Simulation summary

We ran r2SCAN+rVV10 on ordered MgTe<sub>0.75</sub>S<sub>0.25</sub> [Pmn2<sub>1</sub>, no. 31] and found that its G-modulus is 14 GPa and its E-modulus is 38 GPa.

We ran r²SCAN on Ag<sub>2</sub>CuSbTe<sub>4</sub> [I-4, no. 82] and found that its volume per atom is 31 Å³/atom.

We ran r²SCAN on ScRh<sub>2</sub>Cd(331) surface [Fm-3m, no. 225] and found that its surface energy σ is 1.8 J m-2.

When a neutral Ga vacancy in Ga2Te3 [Cc] (Ga-rich) is calculated with r2SCAN+rVV10, the defect formation enthalpy ΔH<sub>f</sub> is 1.9 eV.

When arsenic monosulfide [C2/c, no. 15] is calculated with G0W0 from r2SCAN (with r2SCAN's spin-orbit coupling added), the minimum vertical band gap from one-shot GW with spin-orbit coupling is 3.03 eV and the computed G0W0+SOC direct–fundamental gap difference is 0.15 eV.

We ran r2SCAN's harmonic phonons on Ca<sub>2</sub>Si<sub>5</sub>N<sub>8</sub> [Cc, no. 9] and found that its band gap shift due to zero-point motion in a fixed cell, with phonons from r2SCAN is -451 meV and its electron–phonon band gap shift at 300 K from r2SCAN phonons, excluding thermal expansion is -537 meV.

We ran r2SCAN+rVV10 on SrNb<sub>2</sub>O<sub>4</sub> [Pbcm, no. 57] and found that its bulk elastic modulus is 164 GPa.

We ran the study of adsorption in HSE06 (starting from r2SCAN's structures) on La<sub>2</sub>MgRu<sub>2</sub>(301) surface [P4/mbm, no. 127] (remark: on one of two sides that nearly tie) and found that its HSE06 ΔE<sub>ads</sub>(H) is -1.009 eV.

We ran G0W0 from r2SCAN (with r2SCAN's spin-orbit coupling added) on ordered Mg<sub>0.8</sub>Zn<sub>0.2</sub>Se [R3m, no. 160] and found that its minimum vertical band gap from one-shot GW with spin-orbit coupling is 3.52 eV and its computed G0W0+SOC direct–fundamental gap difference is 0.00 eV.

We ran GGA-PBEsol on Sc2GaAl [Fm-3m] and found that its formation energy from the elements is -0.5 eV atom⁻¹.

We ran HSE on Na(O<sub>2</sub>)<sub>2</sub> [P2/m, no. 10] and found that its formation energy from the elements is -0.4 eV atom⁻¹.

When SrThV<sub>2</sub>O<sub>8</sub> [I-4m2, no. 119] is calculated with r²SCAN, the formation energy from the elements is -3.2 eV atom⁻¹.

When the (10-17) surface of NaHoTe2 [R-3m] is calculated with r2SCAN+rVV10, the surface energy σ is 0.5 J m-2.

We ran r²SCAN on SrHgGe [P6<sub>3</sub>mc, no. 186] and found that its calculated density is 7.38 g cm⁻³, its energy relative to competing phases is -26 meV/atom, its cohesive energy E<sub>c</sub> is 2.64 eV atom⁻¹ and its Fermi-level density of states is 0.08 per eV per atom.

We ran r²SCAN on Zr<sub>3</sub>ON [R3c, no. 161] (treated as non-magnetic) and found that its calculated density is 7.00 g cm⁻³, its cohesive energy E<sub>c</sub> is 6.89 eV atom⁻¹ and its Fermi-level density of states is 0.489 per eV per atom.

We ran r²SCAN on TaCuGa<sub>2</sub> [I4/mmm, no. 139] and found that its volume per atom is 15 Å³/atom.

We ran DD-RSH-CAM on Na<sub>2</sub>SrSnSe<sub>4</sub> [I-42m, no. 121] and found that its computed electronic band gap from the dielectric-dependent range-separated hybrid DD-RSH-CAM is 3.61 eV.

We ran r²SCAN on NiZn<sub>4</sub> [I4/m, no. 87] and found that its bulk elastic modulus is 124 GPa.

When Ta4ZnB (tantalum zinc boride) [P4/mcc] is calculated with GGA-PBEsol, the formation energy from the elements is -0.3 eV atom⁻¹.

When defect chalcopyrite HgGa2Se4 [I-4] is calculated with optB86b-vdW, the calculated density is 6.00 g cm⁻³ and the energy relative to competing phases is -24 meV/atom. As measured, it has a density of 6.18 g/cm³ (defect chalcopyrite).

We ran r²SCAN on NbMn<sub>2</sub>Pd<sub>9</sub> [P4/mmm, no. 123] and found that its elongation of the equilibrium morphology is 1, its flatness of the minimum-surface-energy crystal shape is 1.1, its Wulff-averaged surface energy is 1.725 J m-2, its energy of formation for a particle 5 nanometres in size is -0.204 eV atom⁻¹ and its sphericity Ψ of the equilibrium particle shape is 0.95.

We ran the study of doping limits (r2SCAN+rVV10, against HSE06's band edges) on BeAl<sub>2</sub>SiN<sub>4</sub> [Pc, no. 7] and found that its p-type doping limit above the VBM is 2.23 eV, its n-type doping limit below the conduction band minimum is 2.00 eV and its max(n-type doping limit below CBM, p-type doping limit above VBM) is 2.23 eV.

When cubic double perovskite Ba<sub>2</sub>ScTaO<sub>6</sub>(100) surface is calculated with HSE06, as a correction to r2SCAN+rVV10 (remark: from the mean of two faces 2.3 eV apart), the IP (HSE06) is 5.71 eV and the EA (HSE06) is 1.01 eV.

When the (100) surface of PrNi5B2 [P4/mmm] is calculated with r²SCAN (remark: on (100), next to Ni), the dissociative adsorption barrier of gas-phase CH<sub>4</sub> (r2SCAN) is 0.882 eV, the dissociation barrier of adsorbed CH<sub>4</sub> (r2SCAN) is 1.11 eV, the E<sub>TS</sub>(CH<sub>4</sub> dissociation, r²SCAN) is 0.88 eV and the DFT-r2SCAN energy of side-by-side CH<sub>4</sub> dissociation products is 0.32 eV.